DFT results

compound & space group & theory & r2SCAN gap without SOC [eV] \\
\hline
barium tungstate & I41/amd & r²SCAN & 5.02 \\
TiSb(PO4)3 & R3c & r²SCAN & 3.37 \\